Task: estimate the ωB97M-V/SMD//B3LYP-D4 result for NH₄⁺-assisted cleavage by F⁻ of the Si–O bond in a Si(OH)F₂-OSiH₃ cluster representing SiO₂ in water (associative route in 1 M pre-associated etchant with 3 extra explicit solvent waters) (remark: this method missed its lab check).
Answer: free energy of adduct intermediate IM3 with respect to the isolated reactants at 25 °C 27.3 kJ/mol and relative Gibbs energy of the post-reaction complex (25 °C, separated reactants as zero) -7.6 kJ/mol

Q: What does DLPNO-CCSD(T)/CBS//B3LYP-D4 plus ωB97M-V/SMD solvation give for Si-N bond scission by aqueous HCl in Si(NH₂)₂(OH)-NHSiH₃ (a model cluster for Si3N4) (associative route in 1 M pre-associated etchant with 3 extra explicit solvent waters) (remark: this method missed its lab check)?
A: The free energy of adduct intermediate IM3 with respect to the isolated reactants at 25 °C is 3.1 kJ/mol, the Gibbs energy of the fourth transition state relative to the separated reactants (Si-N breaks and Si-Cl breaks, 25 °C) is 15.9 kJ/mol and the relative Gibbs energy of the post-reaction complex (25 °C, separated reactants as zero) is -45.5 kJ/mol.

Task: estimate the PBE0-D3(BJ)/SMD//B3LYP-D4 result for the cleavage of the Si–N bond in the silicon nitride model cluster Si(NH₂)₂F-NHSiH₃ by aqueous HF₂⁻ in the presence of NH₄⁺ (associative route in 1 M pre-associated etchant with 3 extra explicit solvent waters) (remark: this method missed its lab check).
Answer: free energy of adduct intermediate IM3 with respect to the isolated reactants at 25 °C -63.2 kJ/mol, fourth transition-state free energy with respect to infinitely separated reactants (hydrogen transfer, 25 °C) -17.6 kJ/mol, G(INT4, adduct) − G(separated reactants) at 25 °C -21.8 kJ/mol, G_rel (TS5, H transfer, 25 °C, zero at separated reactants) -17.9 kJ/mol, Gibbs free energy at 25 °C of adduct intermediate Int5 referenced to the infinitely separated reactants -32.1 kJ/mol and free energy of the sixth transition state (Si-N bond breaking) relative to the isolated reactants at 25 °C -6.7 kJ/mol

Task: estimate the LC-ωPBE-D3(BJ)/SMD//B3LYP-D4 result for aqueous-phase Y–O bond breaking by the HF₂⁻ anion in yttrium silicate modeled by the Y(OH)₂(H₂O)-OSi(OH)₃ cluster (3 additional explicit waters, etchant concentration 1 mol/L, via initial coordination of the entering group to the metal) (remark: this method missed its lab check; includes the metal's uptake of water; the metal may hold too few waters; forms with a further bridge, which can be much lower, were left out).
Answer: ΔG of INT3 vs. separated reactants (bond intact, new ligand other than H2O on the metal, 25 °C) -88.1 kJ/mol, Gibbs free energy of the fourth transition state (Y-O bond cleavage) relative to the separated reactants at 25 °C -61.7 kJ/mol and relative Gibbs energy of the post-reaction complex (25 °C, separated reactants as zero) -66.5 kJ/mol